Computed values

TaNbCu2Al2 (Amm2); DFT (r2SCAN); ε′(633 nm): -3.3; Im(ε) at 633 nm: 22
LaMgRh (Pnma); DFT (r2SCAN); density of states at the Fermi level: 0.50 per eV per atom